formula & space group & functional & remark & ΔEf [eV atom⁻¹] \\
\hline
GaAlIn8As10 & Cm, monoclinic & DFT (r2SCAN) & - & -0.41 \\
In3Gd2Yb & P-3m1, trigonal & mBEEF & doubtful: it includes the strain energy of another functional's geometry & -0.57 \\
Mn2As2Se5S3 & P1, triclinic & rev-vdW-DF2 & - & -0.31 \\
Pt2RhRu3 & P3m1, trigonal & r2SCAN+D3(BJ) & - & 0.00 \\
CaBi2O6 & P-31m & DFT (PBEsol) & - & -1.43 \\
GaZn2Au & P4/mmm, tetragonal & PET-MAD-S 1.6 (machine-learned potential) & - & -0.09 \\
Al2AuAg3 & Amm2, orthorhombic & DFT (r2SCAN) & - & -0.13 \\
LaScO3 & P-6m2 & TPSS & doubtful: it includes the strain energy of another functional's geometry & -3.27 \\